Simulation summary

| compound | symmetry | functional | interband ε2 (3 eV) | interband ε2 (5 eV) |
|---|---|---|---|---|
| Zn16AuHf2 | R3m | DFT (r2SCAN) | 26 | 6.9 |
| IrNi2Ba | R-3m | DFT (r2SCAN) | 11 | 4.7 |